Calculated properties

Task: estimate the HSE06 result for the complex formed by carbon replacing aluminum and magnesium replacing aluminum in alpha-aluminum oxide (charge -1, spin 1/2, about C1 symmetry, nucleus: Al with 6 O at 1.82 to 2.12 Å, 3.18 Å from the atom with the most spin) (remark: the isotropic part lacks core polarization).
Answer: smallest-magnitude principal value of the ²⁷Al hyperfine tensor 19.4 MHz, ²⁷Al principal hyperfine constant A<sub>ii</sub> (middle in magnitude) 19.5 MHz and largest-magnitude principal component of A(²⁷Al) 25.3 MHz

Q: What does HSE06 give for the complex formed by zinc replacing aluminum and zirconium replacing aluminum in aluminum nitride (charge -1, spin 1/2, about Cs symmetry, nucleus: Al with 4 N at 1.86 to 1.91 Å, 3.32 Å from the atom with the most spin, mean of 2 alike) (remark: the isotropic part lacks core polarization)?
A: The smallest-magnitude principal value of the ²⁷Al hyperfine tensor is 9.96 MHz, the ²⁷Al principal hyperfine constant A<sub>ii</sub> (middle in magnitude) is 10.8 MHz and the largest-magnitude principal component of A(²⁷Al) is 13.9 MHz.